Simulation summary

## Pt<sub>9</sub>Zn<sub>2</sub>Sn intermetallic (space group P4/mmm), substitutional Au impurity at the Pt site (Au<sub>Pt</sub>) (site 1 of 4), 1 in 18
r²SCAN+rVV10 results
N(E) within ~0.4 eV of E<sub>F</sub>: 0.611 states/eV per atom

## ScNi4Au (space group F-43m), neutral Ni vacancy, 24-atom cell, from the pure elements
HSE06 hybrid DFT results
remark: doubtful: it includes the strain energy of another functional's geometry
defect formation enthalpy ΔH<sub>f</sub>: -0.59 eV

## ZrVPt<sub>6</sub> intermetallic (space group P4/mmm), neutral Pt vacancy (Vac<sub>Pt</sub>) (next to 8 Pt, 2 V and 2 Zr), 32-atom cell, from the pure elements
r²SCAN+D3(BJ) results
defect formation enthalpy ΔH<sub>f</sub>: 2.25 eV

## (10-10)-oriented Ba<sub>3</sub>Se<sub>2</sub>Po surface (space group P-3m1), 16.4 Å film
HSE06 hybrid DFT results
EA: 2.45 eV

## dimagnesium silicide (Mg<sub>2</sub>Si) (space group P4/nmm), (100) facet, 6.2 Å film
DFT (PBEsol) results
remark: doubtful
N(E) within ~0.2 eV of E<sub>F</sub>: 0.614 states/eV per atom

## Cs<sub>2</sub>AuBi intermetallic (space group Cmcm), neutral Bi vacancy (V<sub>Bi</sub>), 32-atom cell, from the pure elements
r2SCAN meta-GGA results
remark: doubtful: it includes the strain energy of another functional's geometry
defect formation enthalpy ΔH<sub>f</sub>: 2.41 eV

## MgLa<sub>3</sub>In<sub>12</sub> intermetallic (space group P4/mmm), neutral In vacancy (V<sub>In</sub>) (site 4 of 5), 32-atom cell, from the pure elements
r2SCAN meta-GGA results
defect formation enthalpy ΔH<sub>f</sub>: 1.40 eV

## magnesium hafnium oxide (Mg<sub>2</sub>HfO<sub>4</sub>) (space group C2/m), (100) facet, 5.3 Å film
r2SCAN meta-GGA results
VBM depth below vacuum: 6.35 eV